First-principles data

Compound	Symmetry	Functional	Density of states N(E) averaged over approximately E_F ± 0.2 eV [states/eV per atom]
ordered GaP0.5Sb0.5	P4/mmm	revPBE	0.530